According to PBEsol ΔSCF on r2SCAN+rVV10 geometries, an N atom (in C6H18N3O3Ti; bonded to 2 C and Ti; one of 3 alike) of the adsorbed product of the step O-Ti(NMe2)3* + O3 → O-Ti(NMe2)2(NMeCH2-OOOH)* (earlier: Ti(NMe2)4 binds at O-H and loses NMe2 as HNMe2) on hydroxylated anatase TiO2(001) surface (4.7 terminal OH/nm²) (θ = 0.78 nm⁻²) (remark: not checked against measurements; the real surface's full reconstruction is left out; the product may have lower forms) has a N 1s binding energy shift relative to N bonded to 2 C and Ti in gas-phase TDMAT of 0.41 eV.
According to r2SCAN ΔSCF on r2SCAN+rVV10 geometries, an N atom (in C6H17HfN2O; bonded to 2 C and Hf; one of 2 alike) of the adsorbed product of the step O-Hf(NEtMe)3* + H2O → O-Hf(NEtMe)2(OH)* + HNEtMe (earlier: Hf(NEtMe)4 binds at O-H and loses NEtMe as HNEtMe) on non-crystalline HfO2 carrying 6.7 OH per nm² of surface (θ = 0.84 nm⁻²) (remark: not checked against measurements; one small patch, and a learned potential made the glass; the product may have lower forms) has a N 1s core-electron binding energy (CEBE) relative to that of N with 2 C and one Hf as bonded neighbors in the free TEMAH molecule of -1.06 eV, an initial-state component of the N 1s XPS chemical shift relative to nitrogen bonded to 2 C and Hf in gaseous tetrakis(ethylmethylamido)hafnium of -0.26 eV and a N 1s core-level shift (final-state part only) vs. N bonded to 2 C and Hf in gas-phase tetrakis(ethylmethylamino)hafnium of -0.80 eV.